DD-r²SCANH with spin-orbit coupling predicts that cesium hexafluoroarsenate (CsAsF₆) in R3̄m has a calculated band gap of 12.4 eV.
r²SCAN gives O5 Pd1 Rb2 Te1 in Imma a density of 5.79 g/cm³ and a cohesive energy of 3.68 eV/atom.